First-principles data

According to r2SCAN+rVV10, a free-standing (110) film of 3 cation layers cut from zinc blende (F-43m) ZnO (indexed on a 4.5 × 4.5 × 4.5 Å cell, bare) (remark: not checked against measurements) has a magnitude of the in-plane relative cation–anion displacement in the middle of the slab of 0.126 Å and an absolute value of the out-of-plane polar displacement u_OOP (cations relative to anions, slab centre) of 0.000 Å.
According to r2SCAN+rVV10, a substrate-free HfO2 film 6 cation layers thick, cut parallel to the (001) plane of the tetragonal P42/nmc crystal (indexed on a 3.6 × 3.6 × 5.2 Å cell, with 2 × (O added as a peroxide) on each face per 25 Å² cell) (remark: not checked against measurements; it may have no barrier to the lower form; only metastable) has a magnitude of the in-plane relative cation–anion displacement in the middle of the slab of 0.036 Å and an absolute value of the out-of-plane polar displacement u_OOP (cations relative to anions, slab centre) of 0.000 Å.
At the r2SCAN+rVV10 level, an unsupported 2-cation-layer slab model of the rutile (P42/mnm) SnO2 (100) surface (bare) (remark: not checked against measurements) shows a magnitude of the in-plane relative cation–anion displacement in the middle of the slab of 0.276 Å and an absolute value of the out-of-plane polar displacement u_OOP (cations relative to anions, slab centre) of 0.000 Å.
At the r2SCAN+rVV10 level, a vacuum-separated ZrO2 (001) slab containing 2 cation layers and constructed from the monoclinic structure (space group P21/c) (bare) (remark: not checked against measurements; it may have no barrier to the lower form; only metastable) shows a magnitude of the in-plane relative cation–anion displacement in the middle of the slab of 0.061 Å and an absolute value of the out-of-plane polar displacement u_OOP (cations relative to anions, slab centre) of 0.018 Å.
According to r2SCAN+rVV10, a freestanding 5-cation-layer (001) slab cleaved from bulk C2/m β-Ga2O3 (indexed on a 12.2 × 3.0 × 5.8 Å cell, bare) (remark: not checked against measurements) has a magnitude of the in-plane relative cation–anion displacement in the middle of the slab of 0.021 Å and an absolute value of the out-of-plane polar displacement u_OOP (cations relative to anions, slab centre) of 0.010 Å.
At the r2SCAN+rVV10 level, a free-standing (100) film of 8 cation layers cut from tetragonal (P42/nmc) Hf0.5Zr0.5O2 (indexed on a 3.6 × 3.6 × 5.2 Å cell, Hf and Zr in alternate planes, with 5 H2O taken up on each face per 37 Å² cell) (remark: not checked against measurements) shows a magnitude of the in-plane relative cation–anion displacement in the middle of the slab of 0.028 Å and an absolute value of the out-of-plane polar displacement u_OOP (cations relative to anions, slab centre) of 0.004 Å.
According to r2SCAN+rVV10, a free-standing (110) film of 3 cation layers cut from zinc blende (F-43m) AlN (indexed on a 4.4 × 4.4 × 4.4 Å cell, bare) (remark: not checked against measurements) has a magnitude of the in-plane relative cation–anion displacement in the middle of the slab of 0.106 Å and an absolute value of the out-of-plane polar displacement u_OOP (cations relative to anions, slab centre) of 0.000 Å.
At the r2SCAN+rVV10 level, an unsupported 6-cation-layer slab model of the rutile (P42/mnm) TiO2 (100) surface (at -2% biaxial strain, bare) (remark: not checked against measurements) shows a magnitude of the in-plane relative cation–anion displacement in the middle of the slab of 0.076 Å and an absolute value of the out-of-plane polar displacement u_OOP (cations relative to anions, slab centre) of 0.000 Å.